crystal & space group & system & theory & remark & electron affinity [eV] & measured \\
\hline
(110)-oriented 3C-gallium(III) phosphide surface & - & 3.8 Å slab & PBE+D3(BJ) & - & 3.74 & electron affinity = 3.45 eV (single crystal, (110) face, cleaved surface, approximate preliminary value, photoemission) \\
WMoS$_2$Se$_2$ & Cm & nanosheet, 1L & HSE06@PBE & doubtful & 3.18 & - \\
(11$\bar{2}$0)-oriented ordered GaP$_{0.5}$As$_{0.5}$ surface & P3m1 & 7.8 Å slab & PBEsol & - & 3.88 & - \\
(0001)-oriented beta-tin(IV) nitride surface & P6$_3$/m & 3.5 Å slab & LAK & - & 4.87 & - \\
TiPBr & P3m1 & nanosheet, 3L & HSE06 & doubtful & 3.81 & - \\
(100)-oriented Na$_5$SrCaP$_3$ surface & I$\bar{4}$m2 & 9.9 Å slab & HSE06@PBE & doubtful: the step to a band edge, which was taken from another method's bands, may not hold here & 2.19 & - \\
brucite (MgH$_2$O$_2$) & - & nanosheet, 1L & optB86b-vdW & - & 1.68 & - \\
(10$\bar{1}$0)-oriented Al$_5$InN$_6$ surface & P31m & 9.6 Å slab & HSE06@PBE & - & 3.34 & - \\
orthorhombic ZnGeN2 & Pna21 & (010) surface, 13.0 Å film & HSE06@PBE & - & 4.14 & - \\
(100)-oriented BaLaGaO$_4$ surface & I4mm & 4.0 Å slab & PBE0@PBE & - & 1.14 & - \\
(11$\bar{2}$0)-oriented CaGaGeH surface & P3m1 & 4.2 Å slab & LAK & - & 3.40 & - \\
(110)-oriented chalcopyrite silver aluminum diselenide surface & - & 10.7 Å slab & PBE & - & 4.14 & - \\
(001)-oriented ordered Ge$_{0.5}$Si$_{0.5}$O$_2$ surface & P2$_1$ & 14.0 Å slab & RPBE & - & 5.14 & - \\
(001)-oriented diamond-cubic germanium surface & - & hydrogen-terminated film, 10.0 Å thick & PBE+D3(BJ) & - & 3.59 & - \\
anatase HfO2 & I41/amd & (001) surface, 13.2 Å film & PBE & - & 2.29 & HfO2 (phase not stated): electron affinity = 2.7 eV \\
silicon dioxide (SiO$_2$) & - & thin film exposing the (010) face, approx. thickness 9 Å, Se instead of the outermost O & HSE06 & - & 4.59 & - \\
NaBiS2 & Fdd2 & (010) surface, 8.8 Å film & r²SCAN & - & 3.73 & - \\
HgZn3S4 & Cm & (010) surface, 3.9 Å film & PBEsol & - & 3.63 & - \\
(010)-oriented InGaAlSb$_3$ surface & Imm2 & 8.9 Å slab & PBEsol & - & 4.07 & - \\
ordered In$_{0.5}$Ga$_{0.5}$Se & P3m1 & nanosheet, 1L & optB86b-vdW & doubtful & 4.61 & - \\
dipotassium sulfide (K$_2$S) & Fm$\bar{3}$m & (111)-oriented surface, 4.2 Å slab & HSE06@PBE & - & 1.13 & - \\
(100)-oriented ferroelectric orthorhombic zirconium oxide surface & - & 5.2 Å slab & LDA & - & 4.00 & ZrO2 (phase not stated): electron affinity = 2.5 eV \\
potassium yttrium tetrafluoride (KYF$_4$) & R$\bar{3}$m & (11$\bar{2}$0)-oriented surface, 7.9 Å slab & LDA & - & 1.01 & - \\
(110)-oriented zinc blende cadmium(II) selenide surface & - & 8.8 Å slab & HSE06@PBE & - & 4.22 & CdSe (hexagonal, P63mc): electron affinity = 4.95 eV \\